First-principles data

crystal & symmetry & system & method & remark & result \\
\hline
Ga₄GeSb₂Se & I4̄2m, tetragonal & S incorporated on the Sb sublattice, 1 in 10 & LDA & - & theoretical HOMO-LUMO energy gap ΔE_HL 0.000 eV \\
MgNi2H3 & Cmce & - & PET-OMat-S (machine-learned potential) & - & volume per atom 8 A^3/atom \\
Au₂AgAl (1 1 0) surface & P4/mmm, tetragonal & 4.4 Å film & r2SCAN & - & surface energy γ 1.0 J/m^2 \\
TaTi₂Sn₂Se₁₀ & P3m1, trigonal & neutral Se antisite on the Sn site (site 2 of 2), 45-atom cell, from the pure elements & rVV10 & - & formation energy E_f 1.2 eV \\
InGa4N2As3 & R3m & (11-20) surface, 5.6 Å film & r2SCAN & doubtful: the cell's symmetry or starting geometry may have kept it from a lower structure & nearest-neighbor distance averaged over all atoms 2.201 Å; distance between the top and bottom atomic planes of the slab 4.947 Å; shortest interatomic distance 1.873 Å \\
CsBr₃ (cesium tribromide) & R3̄m, rhombohedral & S incorporated on the Br sublattice (2-fold site), 1 in 24 & PBE0-1/3 & - & cell spin magnetic moment 1 Bohr magnetons; maximum spin magnetic moment on a single atom 0.493 Bohr magnetons \\
AuAg₃In & R3m, rhombohedral & Zn incorporated on the In sublattice, 1 in 7 & r2SCAN+rVV10 & doubtful & energy of substitution -0.3 eV \\
RhSbS₃ & - & Sn incorporated on the Rh sublattice in a sheet, 1 in 8 & HSE06 & doubtful: it includes the strain energy of another functional's geometry & energy of substitution 1.5 eV \\
Ca₂AuO₂Br (112̄0) surface & R3̄m, rhombohedral & 7.5 Å film & HISS+SOC & - & ionization potential (IP) 5.4 eV \\
CaIr₂Zn₄ & I4/mmm, tetragonal & neutral Ir-site vacancy, 28-atom cell, from the pure elements & r2SCAN & - & formation energy E_f 2.0 eV \\
MgZnTe2 & Pna21 & (010) surface, 17.7 Å film & PET-OMat-S+D3(BJ) (machine-learned potential) & - & surface energy γ 0.4 J/m^2 \\
Ti₃Fe₅RuGe₃ & Imm2, orthorhombic & - & PET-OMat-S+D3(BJ) (machine-learned potential) & - & Debye temperature (elastic) 571.9 K \\